## AgSeO3 (P21/m)
DFT-HSE06 results
remark: doubtful
hole effective mass (harmonic mean over directions): 2.393 m0

## S$_2$SeTe$_3$Zn$_6$ (P1, triclinic), at 4 GPa
BEEF-vdW results
hole effective mass (harmonic mean over directions): 0.297 m0

## O$_6$Sb$_2$Zn (C2/m, monoclinic), on the lattice of ZnV2O6
DFT-PBEsol results
remark: doubtful
hole effective mass (harmonic mean over directions): 1.248 m0

## monoclinic O$_3$Y$_2$, at 5 GPa
GLLB-SC results
remark: doubtful
hole effective mass (harmonic mean over directions): 1.827 m0

## CaO$_{12}$Sr$_3$ (C2, monoclinic), +1.8% shear strain between [010] and [001]
DFT-PBEsol results
hole effective mass (harmonic mean over directions): 2.157 m0
ΔE vs. the undeformed cell: 0.241 meV atom⁻¹
tangential stress: 0.313 GPa

## CdPb$_3$Se$_2$Te$_2$ (R-3m, rhombohedral), -0.75% biaxial strain in the (11-20) plane
DFT-r2SCAN results
hole effective mass (harmonic mean over directions): 0.338 m0
ΔE vs. the undeformed cell: 0.757 meV atom⁻¹
avg. in-plane stress (+ = tension): -0.502 GPa

## HfNaNbO$_6$Sr (F-43m, cubic), +3% biaxial strain in the (001) plane, other dimensions held
DFT-PBEsol results
remark: doubtful
hole effective mass (harmonic mean over directions): 1.517 m0

## Pb2CdBeTe4 (P3m1)
DFT-PBEsol results
hole effective mass (harmonic mean over directions): 0.478 m0

## In2AlGaSe6 (P1), +2.25% uniaxial strain along [001]
DFT-r2SCAN results
remark: doubtful
hole effective mass (harmonic mean over directions): 0.479 m0

## O$_4$Ru (C2/c, monoclinic), at 1 GPa
TASK results
remark: doubtful
hole effective mass (harmonic mean over directions): 4.733 m0

## Sc2Si4O11 (P-1), at 1.5 GPa
MGGAC results
remark: doubtful
hole effective mass (harmonic mean over directions): 5.837 m0

## ORa (P6$_3$/mmc, hexagonal)
DFT-PBEsol results
remark: doubtful
hole effective mass (harmonic mean over directions): 1.074 m0

## zinc-blende BeS (F-43m, cubic), +0.75% biaxial strain in the (111) plane
optPBE-vdW results
hole effective mass (harmonic mean over directions): 0.512 m0
ΔE vs. the undeformed cell: 1.091 meV atom⁻¹
avg. in-plane stress (+ = tension): 1.639 GPa

## WAlO4 (C2/m)
DFT-r2SCAN results
remark: doubtful
hole effective mass (harmonic mean over directions): 5.101 m0

## C4OS5 (Pc), at 4 GPa
r2SCAN+D3(BJ) results
hole effective mass (harmonic mean over directions): 1.423 m0

## F$_8$Ge$_2$Zr (C2/m, monoclinic)
r2SCAN+rVV10 results
remark: doubtful
hole effective mass (harmonic mean over directions): 1.582 m0